Computed values

Task: estimate the HSE06@PBE result for ruthenium tetroxide (RuO₄) (C2/c).
Answer: calculated E_gap 3.70 eV

Q: What does PBE give for ZnTlScO4 (R3m)?
A: The bulk elastic modulus is 130 GPa.

Task: estimate the MACE-MPA-0 (machine-learned potential) result for Pb2ZrTiO6 (R3m).
Answer: total energy with respect to the Amm2 structure 0.75 meV atom⁻¹

Q: What does PBEsol give for NiMoSi (P-62m) (under an applied pressure of 3 GPa)?
A: The volume per atom is 12.6 Å^3/atom.

Task: estimate the PET-MAD-S 1.6 (machine-learned potential) result for Pb4SeTe3 (R-3m) (+3% uniaxial strain along [11-20]).
Answer: volume per atom 34.0 Å^3/atom

Q: What does r²SCAN give for Co₈Si₃Ge (Pm) (NM calculation)?
A: The density of states within about 0.4 eV of the Fermi energy is 0.889 states/eV per atom.

Q: What does SevenNet-0 (machine-learned potential) give for FeIrPt₂ (Fm-3m)?
A: The lowest ω_opt(Γ) (< 0 if imaginary) is 108.2 cm⁻¹.

Task: estimate the PBEsol result for TiZrO₄ (Pc).
Answer: mean distance d_avg of the 7 nearest atoms from the Ti site 2.128 Å

Q: What does PBE give for CuAu-ordered GaAlN₂?
A: The volume per atom is 11.2 Å^3/atom.

Task: estimate the SevenNet-0 (machine-learned potential) result for In₃Cu₅O₄ (Cm) (under an applied pressure of 7.5 GPa).
Answer: volume per atom 14.6 Å^3/atom

Q: What does rVV10 give for Ge₂Au₂Te₅ (P-3m1) (P-3m1 ordering, 29% unlike pairs)?
A: The density of states within about 0.4 eV of the Fermi energy is 0.469 states/eV per atom.

Q: What does PBE give for Li₂TiWO₆ (R3)?
A: The volume per atom is 10.4 Å^3/atom.